| Formula | Symmetry | System | Functional | Result | measured |
|---|---|---|---|---|---|
| chalcopyrite cadmium silicon diarsenide | I-42d, #122 | - | DFT (r2SCAN) | E_f -0.20 eV atom⁻¹ | formation enthalpy -74.5 kJ/mol |
| GaAlSe3 | - | germanium substituting for gallium in a sheet, 1 in 6 | HSE12s | computed widest band gap in the vicinity of the Fermi level 0.988 eV; computed energy gap between occupied and unoccupied states 0.864 eV; net μ_spin per cell 1 μB; largest local spin magnetic moment μ_spin 0.222 μB | - |